- surface reaction CH₂C(O)CHCHCHCH(ads) + O(ads) → CH₂C(O)CHCHCHC(ads) + OH(ads) on Pt(111): optB88-vdW//rev-vdW-DF2 (remark: the same calculation in rev-vdW-DF2 missed its lab check) activation barrier from the separately adsorbed reactants 1.53 eV
- reaction Ru(CH2CHCH2)2(cod)* + O* → Ru(CH2CHCH2)(CH2CHCH)(cod)* + OH* on Ru(0001) precovered with 7.5 O per nm², 1.59 nm² cell, cod: 1,5-cyclooctadiene: rev-vdW-DF2 (remark: this method missed its lab check on clean surfaces' barriers) activation barrier from the separately adsorbed reactants 1.39 eV
- reaction Ir(EtCp)(chd)* + O* → Ir(cyclo[CH2CHCHCHCHCH])(EtCp)* + OH* on Ir(111) precovered with 5.0 O per nm², 1.61 nm² cell, chd: 1,3-cyclohexadiene: rev-vdW-DF2 (remark: this method missed its lab check on clean surfaces' barriers; an adsorbed state may be short-lived) activation barrier from the separately adsorbed reactants 1.15 eV
- the reaction cyclo[C(CHCH2)CH(O)CHCHCH]* + O* → cyclo[C(CHCH)CH(O)CHCHCH]* + OH* on Rh(100): RPBE//rev-vdW-DF2 activation barrier from the separately adsorbed reactants 1.53 eV
- reaction MoCp(CO)2(NO)* + O* → Mo(cyclo[CCHCHCHCH])(CO)2(NO)* + OH* on Mo(110) precovered with 11.4 O per nm², cell cross-section 1.75 nm^2: rev-vdW-DF2 (remark: this method missed its lab check on clean surfaces' barriers; the layer rearranges into a higher form than its reference, and a lower one may exist; the layer rearranges into a lower form than its reference; the layer has a lower arrangement that the search missed) activation barrier from the separately adsorbed reactants 2.19 eV
- the reaction Zr(CH3O)(MeCp)2(CH3)* + H* → Zr(CH3O)(MeCp)(CH3)* + MeCpH* on Al-terminated D023-ZrAl3(110), MeCpH: 1-methylcyclopentadiene: r2SCAN+rVV10//rev-vdW-DF2 (remark: the same calculation in rev-vdW-DF2 missed its lab check; the path may rise further; only an estimate, as no saddle converged) activation barrier from the separately adsorbed reactants 1.62 eV
- the reaction Co(CH2CHCH2)(CO)3* + H* → Co(CO)3* + CH3CHCH2* on Si-terminated CoSi2(111) precovered with 8.1 H per nm², 1.49 nm² cell: rev-vdW-DF2 (remark: this method missed its lab check on clean surfaces' barriers; the layer has a lower arrangement that the search missed; the barrier may be far too high, as the path may not begin at the reactant's lowest pose; only an estimate, as no saddle converged) activation barrier from the separately adsorbed reactants 1.81 eV